1. monoclinic MgGe2HgTe4 (#10): GGA-PBEsol mean Ge-site bond distance (CN = 6) 2.944 Å
2. Ge5S4Te (C2/m): r²SCAN mean Ge-site bond distance (CN = 6) 2.789 Å
3. monoclinic Pb3Ge2HgTe6 (#12): GGA-PBEsol mean Ge-site bond distance (CN = 6) 2.978 Å
4. Sr2Ge4Te5S (C2/m): HSE mean Ge-site bond distance (CN = 6) 3.020 Å
5. Li2ThGeSe4 (P2/m): r²SCAN mean Ge-site bond distance (CN = 6) 2.862 Å
6. GeSeS (P2/m): r²SCAN+D3(BJ) mean Ge-site bond distance (CN = 6) 2.478 Å
7. monoclinic SnGe2Se6 (#12): rVV10 mean Ge-site bond distance (CN = 6) 2.654 Å
8. monoclinic CaGeP2O8 (#12): HSE mean Ge-site bond distance (CN = 6) 1.874 Å
9. In2GeBr2I2 (C2/m): GGA-PBEsol mean Ge-site bond distance (CN = 6) 2.863 Å
10. monoclinic Pd3PtGe4 (#6): r²SCAN mean Ge-site bond distance (CN = 6) 2.582 Å